Computed values

Crystal  Symmetry  Case  Functional  Remark  Result  experiment
HfZrSbP  P-6m2, hexagonal  -  HISS  -  DOS near E_F (about ±0.2 eV) 0.184 states/eV per atom  -
Cu2CdSnSe3Te  Aem2, orthorhombic  -  BEEF-vdW  doubtful: it includes the strain energy of another functional's geometry  formation energy -0.31 eV per atom  -
Mo2CrPdN  P4/mmm, tetragonal  -  PBEsol+DMFT  -  largest long-lived d-shell local moment in the paramagnetic state 0.863 Bohr magnetons; maximum instantaneous local moment of a d shell 2.219 Bohr magnetons; quasi-particle mass in units of the bare band mass 1.489  -
V3IrN  Pm-3m, cubic  -  r2SCAN  -  lowest Γ-point phonon frequency excluding acoustic modes (imaginary reported as negative) 129.0 cm⁻¹  -
MgSc2O4  Cmce, orthorhombic  -  HSE06  -  cell volume per atom 11.5 Å3/atom  -
CdTe  P-3m1, trigonal  -  HSE06+D3(BJ)  -  theoretical minimum direct band gap 1.752 eV  CdTe (zinc blende, F-43m): band gap = 1.5 eV
W2RuAl3  R-3m, rhombohedral  -  PBEsol  -  cell volume per atom 14.3 Å3/atom  -
Ag2HgSnSTe3  Cm  -0.8% biaxial strain in the (010) plane  PET-OMat-S (machine-learned potential)  -  energy difference ΔE with respect to the unstrained lattice 0.725 meV atom⁻¹; avg. in-plane stress (+ = tension) -0.452 GPa  -